When the gas-phase dissociative ionization e⁻ + nHexNH2 → CH3CH2CH2CH2CH2CH2NH⁺ (rearranged) + H + 2 e⁻ (parent molecule: hexylamine) is calculated with PBE0-D3(BJ)//ωB97X-D3(BJ), the thermochemical threshold energy at 0 K is 9.22 eV.
We ran DFT (LDA) on HfO2 with the monoclinic P21/c structure, La acceptors on 6.25% of the cation sublattice, O-site vacancies (1.56%) providing charge compensation (lattice-matched to the polar phase's (001) plane under -3% biaxial strain, own minimum-energy orientation, cation disorder from a single Hf30La2O63 SQS) (remark: not checked against measurements) and found that its shortest edge of the pseudocubic cell is 4.853 Å, its middle edge of the pseudocubic cell is 5.055 Å and its longest edge of the pseudocubic cell is 5.342 Å.
When the calcium interstitial in Si (charge +1, spin 1/2, about C3v symmetry, nucleus: Si with 4 Si at 2.35 to 2.36 Å, 5.98 Å from the atom with the most spin, mean of 3 alike) is calculated with DFT-HSE06 (remark: probably depends on the cell's size; the isotropic part lacks core polarization), the principal ²⁹Si hyperfine value (smallest in size) is -24.2 MHz, the principal ²⁹Si hyperfine value (middle in size) is -24.4 MHz and the principal ²⁹Si hyperfine value (largest in size) is -25.3 MHz.
We ran r²SCAN+rVV10//rev-vdW-DF2 on Ru(CH3CH(CH2)CH3)Cl(CO)3 adsorbed on Al-terminated RuAl(100) (remark: the same calculation in rev-vdW-DF2 missed its lab check) and found that its formation energy (against Ru(s), CH4(g), H2O(g), HCl(g) and H2(g)) is 6.38 eV.
We ran optB88-vdW//rev-vdW-DF2 on SiCl adsorbed on Rh(211) (surface cell area 1.07 nm²) (remark: the surface itself rearranges; at best metastable in rev-vdW-DF2) and found that its mean formation energy per adsorbate (10.3 per nm², against SiH4(g), HCl(g) and H2(g)) is -2.53 eV.
We ran r²SCAN+rVV10 on Na-Ga co-doped wurtzite ZnO with 25% Na and 25% Ga on the cation sites (cell and ions relaxed to zero stress, one Zn24Na12Ga12O48 SQS cell, single ferroelectric domain) (remark: not checked against measurements; the gap is narrow, which makes responses unsure) and found that its elastic constant C11 is 153 GPa, its elastic constant C12 is 90 GPa, its elastic constant C13 is 85 GPa, its elastic constant C33 is 153 GPa and its elastic constant C44 is 33 GPa.
When a freestanding 3.07 nm thick membrane with (111) surface orientation, made of Al3Sc (space group #221) (13 layers of atoms, upper face decorated with ordered hydrogen adatoms at an areal density of 3.5 nm⁻²) is calculated with DFT-r2SCAN, the relaxed interlayer spacing (layers 1 and 2 from the top) is 2.414 Å, the relaxed interlayer spacing (layers 2 and 3 from the top) is 2.387 Å and the relaxed interlayer spacing (layers 3 and 4 from the top) is 2.362 Å.
When the reactant complex of the gas-phase ligand exchange Al(CH3CH(CH3)O)(CH3)2 + AlH3 → AlH(CH3)2 + AlH2(CH3CH(CH3)O) (in the singlet electronic state) is calculated with ωB97X-D3(BJ), the Al-O distance (bond that the reaction breaks) is 1.70 Å, the Al-O Mayer bond order (bond that the reaction breaks) is 1.16, the Al-H distance (bond that the reaction breaks) is 1.72 Å, the Al-H Mayer bond order (bond that the reaction breaks) is 0.49, the Al-H distance (bond that the reaction forms) is 1.74 Å and the Al-H Mayer bond order (bond that the reaction forms) is 0.43.
We ran DFT-r2SCAN on an O atom (bonded to 1 In and 2 Zn at 1.92 to 2.04 Å) in amorphous In-Ga-Zn-O (In:Ga:Zn = 1:3:6) (defect-free, melt-quenched sample 4) (remark: such values missed their lab check; a learned potential made the glass) and found that its quadrupole coupling C_Q of ¹⁷O is 3.70 MHz and its field-gradient asymmetry η is 0.26.
When the gas-phase reaction AlBr3(OMe2) → AlBr3 + Me2O is calculated with a collision-limit estimate on ωB97M(2)//PBE0-D3(BJ) (remark: not checked against measurements), the log10 of an upper bound on the high-pressure rate constant in s⁻¹ (200 °C) is 3.5, the log10 of an upper bound on the high-pressure rate constant in s⁻¹ (300 °C) is 6.1 and the log10 of an upper bound on the high-pressure rate constant in s⁻¹ (400 °C) is 7.8.
We ran DFT-r2SCAN on an In atom (neighbours O at 2.06, 2.08, 2.08 and 2.17 Å; nearest metal Ga at 3.15 Å; 2.14 Å from the defect) with the most spin in its sphere at an O vacancy (charge +1; the missing O was bonded to 3 In; nearest metals In at 2.1 Å, In at 2.3 Å, In at 2.4 Å, In at 2.8 Å and Ga at 3.7 Å) in non-crystalline In-Ga oxide of metal composition In:Ga = 3:1 (remark: a learned potential made the glass; it may ionize in a larger cell; this form is never the stable one in HSE06) and found that its net s spin on the atom (in its PAW sphere) is 0.040 electrons, its net p spin on the atom (in its PAW sphere) is 0.031 electrons and its net d spin on the atom (in its PAW sphere) is 0.011 electrons.
We ran r²SCAN+rVV10 on amorphous HfO2 with 7.5 HCl nm⁻² adsorbed on the clean surface (1.20 nm² surface cell) (remark: a rebuilt layer, which a real surface needn't reach; one patch of a glass that a learned potential made) and found that its mean Bader charge (added H bonded to 1 O) is 0.62 e and its mean H-O bond length (added H bonded to 1 O) is 0.974 Å.
When the first saddle point on the reaction path for Si–N bond rupture by H3PO4 in water-solvated Si(OH)3-NHCH3 (cluster model for SiCN) (3 further explicit waters, etchant at 1 mol/L, associative path; at this point: Si-O forms) is calculated with B3LYP-D4/C-PCM, the Si-N distance (bond to the leaving group) is 1.841 Å, the magnitude of the imaginary frequency is 54 cm-1, the Si-O distance (forming bond) is 2.824 Å and the angle between the forming bond and the bond to the leaving group is 168 degrees.
We ran BEEF-vdW on rev-vdW-DF2 geometries on an ordered monolayer of the carboxylic acid C11H5F17O2 (R-COOH → RCOO* + ½ H2, R = 1H,1H,2H,2H-perfluorodecyl) on bare TiN(100) (3.74 molecules per nm², 2 per cell) (remark: not checked against measurements) and found that its reaction energy per molecule (from the uncoated surface and the gas, negative if favourable) is -2.80 eV and its work function of the uncoated surface is 3.16 eV.
When the reaction O-H* + Hf(NO3)4 → O-Hf(NO3)3* + HNO3 at a full inhibitor layer of bis(dimethylamino)dimethylsilane (bound by SiMe2(NMe2)2 + H* → SiC4H12N* + C2H7N; 2.1 per nm²) on a-SiO2 (4.1 OH/nm²) (1.45 nm² supercell) is calculated with r²SCAN+rVV10 (remark: not checked against measurements; one patch of a glass that a learned potential made; the slab has a lower form), the reaction energy (from the separated reactants to the separated products) is 0.72 eV.
When the reaction MoCl5 → MoCl4* + Cl* at a full inhibitor layer of diethyl disulfide (bound by Et2S2 → 2 C2H5S*; 2.6 per nm²), less one molecule per cell, on bare molybdenum(110) (supercell area 1.54 nm², p_gas = 10 Pa) is calculated with transition-state theory on r²SCAN+rVV10 (remark: not checked against measurements; an unconfirmed saddle; the inhibitors move aside, over an unknown barrier; the product can fall back, so it assumes a further step that takes 1 s; with estimated vibrations), the log10 of the net rate per site in s⁻¹, ignoring competing reactions (250 °C) is 1.4, the log10 of the net rate per site in s⁻¹, ignoring competing reactions (400 °C) is 1.1 and the log10 of the net rate per site in s⁻¹, ignoring competing reactions (550 °C) is 0.9.
We ran r²SCAN+rVV10 on initially bare Cu(110), after adsorbing 2.8 Cl per nm² (0.72 nm² cell) (remark: from a provisional projection) and found that its mean ICOHP of the intact back bonds to Cu before the modification (surface Cu bonded to 1 Cl of the added atoms) is -0.93 eV and its mean ICOHP of the intact back bonds to Cu after the modification (surface Cu bonded to 1 Cl of the added atoms) is -0.84 eV.
When GaMe3 adsorbed on amorphous Si2N2O with 1.7 NH2, 3.4 OH and 3.4 NH per nm² (non-dissociative adsorption, θ = 0.85 nm⁻²) is calculated with r²SCAN+rVV10 (remark: not checked against measurements; one small patch, and a learned potential made the glass; the surface is metastable, as it has a lower form), the adsorption energy (negative if bound) is -1.00 eV.
We ran RPBE on r²SCAN geometries on a recoiling Si atom in SiC (space group P63mc) (4H polytype, on one of the polytype's inequivalent sites, bonded to 4 C, 192-atom cell at 0 K, kicked about 3° off the line of one of its bonds, away from that neighbour, 69° from pointing at a bonded neighbour, 69° from the c axis, on a line that passes 1.6 Å from the C atom 3.2 Å ahead, one trajectory after a recoil of 24.8 eV) (remark: not checked against measurements) and found that its potential energy over the perfect crystal's (at the trajectory's highest frame) is 20.70 eV.
We ran transition-state theory on HSE06-D3(BJ)//r²SCAN+rVV10 on the reaction [C6H5S]* + MoCl5 → Cl* + [C6H5S]MoCl4 at a full inhibitor layer of benzenethiol (bound by PhSH + OH* → C6H5S* + H2O; 2.7 per nm²) on a-Al2O3 (7.2 OH/nm²) (supercell area 1.11 nm², p_gas = 10 Pa) (remark: not checked against measurements; a higher saddle may lie on the way; a lower path may exist; from a constrained structure, not a true saddle; in the adsorbed product the ligand only bridges to the surface; one patch of a glass that a learned potential made; the slab has a lower form; the top may be a constrained point on the way into the layer; with estimated vibrations) and found that its log10 of the net rate per site in s⁻¹, ignoring competing reactions (250 °C) is 4.1, its log10 of the net rate per site in s⁻¹, ignoring competing reactions (400 °C) is 4.0 and its log10 of the net rate per site in s⁻¹, ignoring competing reactions (550 °C) is 3.6.
We ran r²SCAN+rVV10 on the reaction N-H* + Ru(EtCp)(NC4H4) → N-Ru(EtCp)* + pyrrole (Ru(EtCp)(NC4H4) = (ethylcyclopentadienyl)(pyrrolyl)ruthenium) at a full inhibitor layer of acetic acid (bound by AcOH + NH2* → C2H3O2* + NH3; 4.3 per nm²) on a-Si3N4 surface bearing 4.3 NH2 groups and 4.3 NH groups per nm² (1.16 nm² supercell) (remark: one patch of a glass that a learned potential made; the slab has a lower form) and found that its Bader charge of the reacting H atom at the transition state is 0.53 e and its Bader charge of the reacting Ru atom at the transition state is 0.73 e.
We ran r²SCAN+rVV10 on polar orthorhombic (Pca21) HfO2 with La on 6.25% of the cation sites, Sc on 6.25% of the cation sites and compensating vacancies on 3.12% of the O sites (stress-free, one quasi-random Hf28La2Sc2O62 cell, lowest unconstrained path found for polarization reversal in 32 formula units) (remark: not checked against measurements) and found that its switching barrier is 39.5 meV per formula unit.
We ran ωB97M-V//ωB97X-D3(BJ) on the gas-phase ion-pair dissociation e⁻ + PO2I → POI⁺ + O⁻ + e⁻ (remark: not checked against measurements) and found that its thermochemical threshold energy at 0 K is 13.04 eV.
We ran LAK on r²SCAN geometries on an In atom (bonded to 5 O; 2.79 Å from the defect) at interstitial H (charge -1; as a hydroxyl; nearest metals Zn at 2.2 Å, Zn at 2.3 Å, Zn at 2.4 Å, Zn at 2.6 Å and In at 2.8 Å) in non-crystalline In-Zn oxide of metal composition In:Zn = 1:3 (remark: such values missed their lab check, which had only other elements; a learned potential made the glass; it may ionize in a larger cell; metals trap two of the electrons, and in HSE06 such forms are almost never as stable as charge +1) and found that its quadrupole coupling C_Q of ¹¹⁵In is -274 MHz.